First-principles data

Within HSE06 on r2SCAN geometries, a Ga atom (bonded to 4 O at 1.82 to 1.87 Å) in amorphous In-Ga-O with In:Ga = 1:2 (melt-quench model no. 6, without defects) (remark: such values missed their lab check; a learned potential made the glass) is found to have a ⁷¹Ga quadrupole coupling C_Q (eQV_zz/h) of -19.9 MHz.
A Ga atom (bonded to 5 O; 4.00 Å from the defect) at an O vacancy holding one H (charge +1; as H on metal; the missing O was bonded to 3 Ga; nearest metals Ga at 1.6 Å, Ga at 2.7 Å, Ga at 3.2 Å, Ga at 3.4 Å and Zn at 3.4 Å) in amorphous Ga-Zn-O with Ga:Zn = 2:1 was studied in HSE06 on r2SCAN geometries (remark: such values missed their lab check; a learned potential made the glass; the sign means little, as η is near 1), where its ⁷¹Ga quadrupole coupling C_Q (eQV_zz/h) equals -5.0 MHz.
Within HSE06 on r2SCAN geometries, a Ga atom (bonded to 4 O at 1.81 to 1.90 Å) in amorphous InGaZnO_x (In/Ga/Zn molar ratio 1/3/6) (melt-quench model no. 5, without defects) (remark: such values missed their lab check; a learned potential made the glass) is found to have a ⁷¹Ga quadrupole coupling C_Q (eQV_zz/h) of -10.8 MHz.
Within HSE06 on r2SCAN geometries, a Ga atom (bonded to 4 O at 1.80 to 1.89 Å) (the higher in coupling of 2 such) in amorphous Ga-Zn-O with Ga:Zn = 1:5 (melt-quench model no. 3, without defects) (remark: such values missed their lab check; a learned potential made the glass) is found to have a ⁷¹Ga quadrupole coupling C_Q (eQV_zz/h) of 11.4 MHz.